Computed values

Q: What does PET-MAD-S 1.6 (machine-learned potential) give for ordered Ta0.5Nb0.5Bi (space group Pmm2) (-1% biaxial strain in the (010) plane)?
A: The strain energy is 2.302 meV per atom and the ⟨σ∥⟩ (tension positive) is -1.616 GPa.

Q: What does HSE12s+SOC give for ordered Cs0.2Rb0.4K0.4H (space group C2/m)?
A: The theoretical band-gap energy is 3.8 eV.

Q: What does DFT-PBEsol give for GaZnScO4 (space group Imma)?
A: The total (electronic + ionic) dielectric constant is 14.

Q: What does DFT (r2SCAN) give for Pb2PtRhTi2 (space group P-6m2) (remark: without LO-TO splitting)?
A: The top zone-centre optical mode is 195 cm-1.

Task: estimate the PET-OMat-S (machine-learned potential) result for MnAu2GeSe4 (space group I-42m).
Answer: max. Γ phonon freq. (computed cell) 215.1 cm-1

Task: estimate the hybrid DFT (HSE06) result for AlGaInBAs4 (space group I-4) (on the lattice of InGaAlBP4).
Answer: theoretical lowest direct band-gap energy E_dir 1.456 eV

Task: estimate the HISS+SOC result for AlIn5As2Sb4 (space group P3m1) (remark: doubtful: the gap is so narrow that the bands may be crossed or inverted).
Answer: theoretical lowest direct band-gap energy E_dir 0.097 eV

Task: estimate the hybrid DFT (HSE06) result for Al5P3As2 (space group I-4m2).
Answer: theoretical band-gap energy 2.1 eV

Q: What does rev-vdW-DF2 give for SrIr2As2 (space group I4/mmm)?
A: The E_form is -0.5 eV per atom.

Task: estimate the DFT (r2SCAN) result for KIrSe2 (space group R3m) (remark: without LO-TO splitting).
Answer: top zone-centre optical mode 217 cm-1

Q: What does r²SCANh+SOC give for BiLuRa2O6 (space group C2/m) (on the lattice of Ra2LaBiO6)?
A: The theoretical lowest direct band-gap energy E_dir is 2.189 eV.

Q: What does PET-MAD-S 1.6 (machine-learned potential) give for TiPbF6 (space group Fm-3m)?
A: The E_form is -3.3 eV per atom.

Task: estimate the DFT-PBEsol result for CuPt3 (space group I4/mmm) (on the lattice of Co3Cu).
Answer: lowest zone-center optical phonon frequency (negative if imaginary) 185.0 cm-1

Q: What does DFT-PBEsol give for CdZn2MgCa (space group I-4m2)?
A: The atomic volume is 21 Å³ per atom.

Q: What does r²SCAN+D3(BJ) give for IrNaAg2H6 (space group Fm-3m)?
A: The mh* (harmonic average over directions) is 0.980 m_0 and the max. Γ phonon freq. (computed cell) is 2360 cm-1.

Q: What does hybrid DFT (HSE06) give for ordered In0.25Ga0.5Al0.25P0.75Sb0.25 (space group Cm)?
A: The atomic volume is 24 Å³ per atom.

Q: What does hybrid DFT (HSE06) give for AuAsO4 (space group C2/c) (on the lattice of AuPO4)?
A: The theoretical lowest direct band-gap energy E_dir is 3.854 eV.

Task: estimate the DFT-PBEsol result for B3Al2P2Sb3 (space group R3m).
Answer: atomic volume 19 Å³ per atom

Task: estimate the N12 result for TlYSSe (space group P-6m2) (-3.6% uniaxial strain along [0001]).
Answer: theoretical band-gap energy 1.3 eV

Task: estimate the r²SCAN+SOC result for ZnAgAu2 (space group P4/mmm).
Answer: atomic volume 16 Å³ per atom

Q: What does rVV10 give for gamma′-tetracobalt nitride (+2.4% biaxial strain in the (001) plane)?
A: The atomic volume is 11 Å³ per atom.

Q: What does DFT (r2SCAN) give for beta-magnesium silver antimonide (space group P4/nmm) (+0.75% biaxial strain in the (100) plane) (remark: without LO-TO splitting)?
A: The top zone-centre optical mode is 201 cm-1.

Q: What does B3LYP give for AlGa2B2As5 (space group Cm)?
A: The atomic volume is 20 Å³ per atom.

Task: estimate the B1WC result for AsPO4 (space group Cmcm).
Answer: theoretical lowest direct band-gap energy E_dir 5.548 eV